Calculated properties

According to r2SCAN meta-GGA, an O atom (bonded to 1 In and 3 Ga; 2.77 Å from the defect) at an O vacancy with two H 3.9 and 4.1 Å away (charge 0; as two H on metals; the missing O was bonded to 3 Ga; the metals nearest to the vacant site are Ga at 2.1 Å, Ga at 2.1 Å, Ga at 2.8 Å, Ga at 2.9 Å and Ga at 2.9 Å) in amorphous indium-gallium oxide (1:5 In:Ga) (remark: such values missed their lab check; a learned potential made the glass; includes a lasting rearrangement of the glass) has a ¹⁷O NMR quadrupolar coupling parameter C_Q of 2.94 MHz and a quadrupolar asymmetry of 0.38.
According to HSE06 on r²SCAN geometries, an O atom (bonded to 3 In and 1 Zn; 2.76 Å from the defect) at interstitial H (charge -1; as H on metal; nearest metals Zn at 1.8 Å, In at 1.9 Å, Zn at 2.3 Å, Zn at 2.9 Å and In at 3.5 Å) in amorphous indium-zinc oxide (2:1 In:Zn) (remark: such values missed their lab check; a learned potential made the glass; usually not the lowest form at this charge) has a ¹⁷O NMR quadrupolar coupling parameter C_Q of -2.50 MHz.
At the r²SCAN with semicore states level, an O atom (bonded to 3 Ga at 1.88 to 1.90 Å) in amorphous gallium-zinc oxide (5:1 Ga:Zn) (quenched, defect-free, sample ID 3) (remark: such values missed their lab check; a learned potential made the glass) shows a ¹⁷O NMR quadrupolar coupling parameter C_Q of 5.51 MHz.
According to LAK on r²SCAN geometries, an O atom (bonded to 2 In and 2 Zn at 1.99 to 2.19 Å) in amorphous In-Zn oxide (In:Zn = 5:1) (defect-free, quenched sample 3) (remark: such values missed their lab check; a learned potential made the glass) has a ¹⁷O NMR quadrupolar coupling parameter C_Q of 1.31 MHz.
According to r2SCAN meta-GGA, an O atom (bonded to 2 In and 2 Ga; 2.55 Å from the defect) at an O vacancy (charge 0; the missing O was bonded to 2 In and 2 Ga; nearest metals In at 1.7 Å, Ga at 1.7 Å, In at 2.1 Å, Ga at 2.9 Å and Ga at 3.6 Å) in amorphous indium-gallium oxide (2:1 In:Ga) (remark: such values missed their lab check; a learned potential made the glass; includes a lasting rearrangement of the glass) has a ¹⁷O NMR quadrupolar coupling parameter C_Q of 0.73 MHz and a quadrupolar asymmetry of 0.48.
According to r2SCAN meta-GGA, an O atom (bonded to 4 Zn; 3.91 Å from the defect) at interstitial H (charge +1; as a hydroxyl; nearest metals Zn at 2.4 Å, Ga at 2.5 Å, Zn at 2.6 Å, Zn at 2.6 Å and Zn at 2.8 Å) in amorphous gallium-zinc oxide (1:5 Ga:Zn) (remark: such values missed their lab check; a learned potential made the glass; includes a lasting rearrangement of the glass; the sign means little, as η is near 1) has a ¹⁷O NMR quadrupolar coupling parameter C_Q of -2.33 MHz and a quadrupolar asymmetry of 0.97.
At the LAK on r²SCAN geometries level, an O atom (bonded to 2 Ga and 1 Zn; 3.80 Å from the defect) at an O vacancy (charge +2; the missing O was bonded to 2 Ga and 1 Zn; nearest metals Zn at 1.7 Å, Ga at 2.2 Å, Ga at 2.6 Å, Ga at 3.1 Å and Zn at 3.1 Å) in amorphous gallium-zinc oxide (2:1 Ga:Zn) (remark: such values missed their lab check; a learned potential made the glass; includes a lasting rearrangement of the glass) shows a ¹⁷O NMR quadrupolar coupling parameter C_Q of 4.53 MHz.
According to HSE06 on r²SCAN geometries, an O atom (bonded to 3 Ga; 3.05 Å from the defect) at interstitial H (charge -1; as a hydroxyl; nearest metals Ga at 2.4 Å, Ga at 2.4 Å, Ga at 2.5 Å, In at 2.6 Å and Ga at 3.1 Å) in amorphous indium-gallium oxide (1:2 In:Ga) (remark: such values missed their lab check; a learned potential made the glass; metals trap two of the electrons, and in HSE06 such forms are almost never as stable as charge +1; includes a lasting rearrangement of the glass) has a ¹⁷O NMR quadrupolar coupling parameter C_Q of 6.17 MHz.
According to LAK on r²SCAN geometries, an O atom (bonded to 4 In at 2.18 to 2.24 Å) in non-crystalline In–Ga–Zn oxide with [In]:[Ga]:[Zn] = 10:1:1 (quenched, defect-free, sample ID 7) (remark: such values missed their lab check; a learned potential made the glass) has a ¹⁷O NMR quadrupolar coupling parameter C_Q of -3.44 MHz.
According to LAK on r²SCAN geometries, an O atom (bonded to 3 In and 1 Ga; 3.96 Å from the defect) at interstitial H (charge +1; as a hydroxyl; nearest metals Zn at 2.3 Å, Ga at 2.4 Å, In at 2.6 Å, Ga at 3.0 Å and In at 3.0 Å) in non-crystalline In–Ga–Zn oxide with [In]:[Ga]:[Zn] = 3:2:1 (remark: such values missed their lab check; a learned potential made the glass) has a ¹⁷O NMR quadrupolar coupling parameter C_Q of 2.47 MHz.
According to LAK on r²SCAN geometries, an O atom (bonded to 1 In and 2 Zn at 1.91 to 2.02 Å) in amorphous In-Zn oxide (In:Zn = 1:5) (defect-free, quenched sample 6) (remark: such values missed their lab check; a learned potential made the glass) has a ¹⁷O NMR quadrupolar coupling parameter C_Q of 4.13 MHz.
According to r2SCAN meta-GGA, an O atom (bonded to 1 Ga and 2 Zn; to 1 Ga and 3 Zn without the defect; 3.12 Å from the defect) at an O vacancy with one H 3.6 Å away (charge -1; as H on metal; the missing O was bonded to 2 In and 1 Ga; the metals nearest to the vacant site are Zn at 1.5 Å, In at 1.9 Å, Zn at 2.1 Å, Zn at 2.6 Å and Ga at 3.0 Å) in amorphous phase of InGaZnO₄ (270 K/ps quench) (remark: such values missed their lab check; a learned potential made the glass; metals trap two of the electrons, and in HSE06 such forms are almost never as stable as charge +1; includes a lasting rearrangement of the glass; the sign means little, as η is near 1) has a ¹⁷O NMR quadrupolar coupling parameter C_Q of -3.66 MHz and a quadrupolar asymmetry of 1.
According to LAK on r²SCAN geometries, an O atom (bonded to 3 Ga; 2.56 Å from the defect) at an O vacancy holding two H (charge 0; as two H on metals; the missing O was bonded to 2 Ga and 1 Zn; nearest metals Ga at 1.8 Å, Ga at 2.4 Å, Zn at 2.6 Å, Ga at 3.0 Å and Ga at 3.6 Å) in amorphous In-Ga-Zn oxide (In:Ga:Zn = 1:4:1) (remark: such values missed their lab check; a learned potential made the glass; includes a lasting rearrangement of the glass) has a ¹⁷O NMR quadrupolar coupling parameter C_Q of 4.26 MHz.
At the r2SCAN meta-GGA level, an O atom (neighbours Zn at 1.95 Å (which has 4 O), Zn at 1.96 Å (4 O), Zn at 2.01 Å (4 O), Zn at 2.11 Å (4 O); 2.0 Å from the defect) at an O vacancy (charge +2; the missing O was bonded to 1 Ga and 3 Zn; nearest metals Zn at 2.0 Å, Zn at 2.1 Å, Zn at 2.1 Å, Ga at 2.5 Å and Zn at 3.2 Å) in non-crystalline In–Ga–Zn oxide with [In]:[Ga]:[Zn] = 1:3:6 (remark: such values missed their lab check; a learned potential made the glass) shows a ¹⁷O NMR quadrupolar coupling parameter C_Q of 1.82 MHz and a quadrupolar asymmetry of 0.47.
According to LAK on r²SCAN geometries, an O atom (bonded to 4 In at 2.08 to 2.29 Å) (the lower in coupling of 2 such) in amorphous form of In₂O₃ (quenched, defect-free, sample ID 6) (remark: such values missed their lab check; a learned potential made the glass) has a ¹⁷O NMR quadrupolar coupling parameter C_Q of -2.10 MHz.
At the LAK on r²SCAN geometries level, an O atom (neighbours In at 2.05 Å (which has 4 O), In at 2.11 Å (6 O), In at 2.13 Å (4 O); 2.97 Å from the defect) at an O vacancy with one H 3.7 Å away (charge -1; as H on metal; the missing O was bonded to 2 In and 1 Ga; the metals nearest to the vacant site are In at 2.0 Å, In at 2.0 Å, In at 3.4 Å, In at 3.4 Å and In at 3.5 Å) in amorphous In-Ga oxide (In:Ga = 3:1) (remark: such values missed their lab check; a learned potential made the glass; metals trap two of the electrons, and in HSE06 such forms are almost never as stable as charge +1) shows a ¹⁷O NMR quadrupolar coupling parameter C_Q of 4.79 MHz and a quadrupolar asymmetry of 0.35.